First-principles data

Compound, Case, Functional, Remark, Result
product complex of the gas-phase reaction Al(CH3CH(CH3)O)(CH3)2 + SiCl(OSiH3)3 → Al(CH3CH(CH3)O)(CH3)Cl + Si(CH3)(OSiH3)3, singlet; second reactant: a molecular model of a chloride; surface modeled: silica, ωB97M-V//ωB97X-D3(BJ), not checked against measurements, enthalpy relative to the separated reactants at 298 K -186.9 kJ mol⁻¹
"orthorhombic antipolar ZrO2 (space group No. 61, Pbca) containing cerium on 12.5% of its cation sites", "clamped to the polar phase's (111) plane at +2% biaxial strain, in its own lowest orientation, one quasi-random Zr28Ce4O64 cell", GGA-PBEsol, not checked against measurements, shortest edge length of the pseudo-cubic unit cell 5.135 Å; intermediate pseudocubic lattice constant 5.163 Å; maximum pseudocubic lattice parameter 5.323 Å